Calculated properties

- H interstitial in a stack of amorphous Ta2O5 between two TiN(001) electrodes with 5.2 more O per nm², 3.3 Å inside the electrode from interface 1, 8.6×10¹³ per cm²: DFT (r2SCAN) (remark: one site in one model; only its sign was checked against measurements) ΔΦB,n (> 0 when the effective work function increases) 0.01 eV
- F interstitial in a stack of monoclinic HfO2(010) between two TiN(001) electrodes with 7.5 more O per nm², 2.4 Å inside the electrode from interface 1, 9.4×10¹³ per cm²: LAK (remark: one site in one model; the defect moves or rebonds away from this site; includes a wider rearrangement of the stack; only its sign was checked against measurements) ΔΦB,n (> 0 when the effective work function increases) 0.02 eV